DFT results

r²SCAN molecular dynamics gives the recoil ejection of Cl from the surface of GaN(0001) covered with ¾ Cl per top-layer Ga (single trajectory, Cl bonded to 2 Ga atoms of the slab and 0.24 Å lower than the highest atom, given 4.682 eV of kinetic energy along the outward normal, 1.05 nm² supercell, T = 0 K) (remark: the fragment may still share charge with the slab where its flight was stopped) a kinetic energy of the Cl along the normal (at 10.36 fs) of 3.97 eV, a kinetic energy of the Cl along the normal (at 22.76 fs) of 2.86 eV, a kinetic energy of the Cl along the normal (at 37.51 fs) of 1.99 eV, a kinetic energy of the Cl along the normal (at 54.27 fs) of 1.41 eV, a kinetic energy of the Cl along the normal (at 71.11 fs) of 1.10 eV and a kinetic energy of the Cl along the normal (at 93.56 fs) of 0.89 eV.